Crystal & System & Functional & Remark & C_Q(⁶⁷Zn) [MHz] \\
\hline
amorphous GaZnO_x (Ga/Zn = 2/1) & Zn atom (bonded to 5 O; 3.73 Å from the defect) at an O vacancy holding one H (charge -1; as H on metal; the missing O was bonded to 2 Ga and 1 Zn; nearest metals Ga at 1.3 Å, Ga at 2.0 Å, Zn at 2.1 Å, Ga at 3.1 Å and Ga at 3.3 Å) & LAK on r2SCAN geometries & such values missed their lab check; a learned potential made the glass; metals trap two of the electrons, and in HSE06 such forms are almost never as stable as charge +1 & 26.2 \\